Calculated properties

## GaN(0001) with a mixed termination of 75% Ga–OH and 25% Ga–H₂O, after Br replaces 5.7 × 10¹⁴ OH per cm², 1.05 nm² cell
rev-vdW-DF2//r2SCAN+rVV10 results
remark: a rebuilt layer, which a real surface needn't reach; the polar slab has an unscreened field; the starting surface has a lower form
shift of the vacuum level from the unmodified surface (against the potential deep in the slab): 0.68 eV

## InGaZnO₄ (amorphous, initially bare) after O → S substitution at 3.4 nm⁻², 1.16 nm² cell
HSE06//r2SCAN+rVV10 results
remark: one patch of a glass that a learned potential made
shift of the vacuum level from the unmodified surface (against the potential deep in the slab): 0.15 eV